[GGA-PBEsol] hexagonal La3RhAl3Ge2 (space group P-62m), (10-10) slab, 12.5 Å film: D(E) averaged from about 0.2 eV below to about 0.2 eV above EF = 0.540 states/eV per atom
[GGA-PBEsol] La3Cu2Zn (space group P4/mmm): bulk modulus = 57 GPa
[LDA] triclinic MgBi4O8 (space group P-1), F replacing O (next to 3 Bi), 12.5% F: calculated largest gap near EF = 1.996 eV, calculated occupied-unoccupied gap = 0.000 eV
[HSE] HfZr3Sb2As2 (space group P3m1), neutral Hf-on-Sb antisite (next to 3 Hf and 3 Zr), 32-atom cell: D(E) averaged from about 0.4 eV below to about 0.4 eV above EF = 0.423 states/eV per atom
[r2SCAN+rVV10] monoclinic FeIr2 (space group C2/c): D(E) averaged from about 0.4 eV below to about 0.4 eV above EF = 0.951 states/eV per atom, largest local spin magnetic moment μ_spin = 3.179 μB
[r²SCAN] triclinic Ag13Al2Ga11O26 (space group P-1), close pair: pair interaction energy E_int (negative values indicate attraction) = -0.015 eV
[HSE] orthorhombic YSc2PtGa3Ge2 (space group Amm2), (010) slab, 17.8 Å film (remark: doubtful: it includes the strain energy of another functional's geometry): surface energy = 0.88 J m⁻²
[AM05] Rb4Ag2As2SeS7 (space group P1), close pair (remark: doubtful: it includes the strain energy of another functional's geometry): pair interaction energy E_int (negative values indicate attraction) = -0.010 eV
[rSCAN] trigonal Cs2IrPdO6 (space group P-3m1) (remark: not the ground state): largest local spin magnetic moment μ_spin = 1.470 μB
[GGA-PBEsol] orthorhombic YMnGe (space group Pnma), Mo replacing Mn, 1 in 8: lattice parameter a = 6.976 angstrom, b-axis length = 4.015 angstrom, c-axis lattice parameter = 7.971 angstrom, average distance from the impurity site to the 4 nearest atoms = 2.626 angstrom, volume change per atom = 0.784 %
[GGA-PBEsol] RhNi5In3Sn3 (space group Pmm2), Sb substituting for Sn (next to 3 In, 4 Ni and 2 Rh), 1 in 6: D(E) averaged from about 0.4 eV below to about 0.4 eV above EF = 0.522 states/eV per atom
[SCAN+rVV10] Hf4In2BN (space group P-3m1), Pb substituting for In, 1 in 8: D(E) averaged from about 0.4 eV below to about 0.4 eV above EF = 0.350 states/eV per atom
[HSE] K2NiF4-type Sr2VO4, (100) slab, 5.7 Å film: workfunction = 2.97 eV
[r²SCAN] monoclinic InAlBP3 (space group Cm): lattice parameter a = 12.44 angstrom, b-axis length = 3.680 angstrom, c-axis lattice parameter = 5.419 angstrom, density = 3.651 g/cm3, average nearest-neighbor distance ⟨dNN⟩ = 2.153 angstrom, mean nearest-neighbour (NN) distance of indium for a coordination number of 4 = 2.524 angstrom
[r²SCAN] monoclinic Hf2Zr2N3 (space group C2/m), (110) slab, 9.2 Å film: average nearest-neighbor distance ⟨dNN⟩ = 2.178 angstrom, height difference between the highest and lowest nuclei in the film = 8.264 angstrom, closest atom–atom distance = 2.079 angstrom
[r²SCAN] CuBSSe (space group I212121), neutral Cu vacancy, 32-atom cell, from the pure elements: defect formation enthalpy ΔHf = 0.40 eV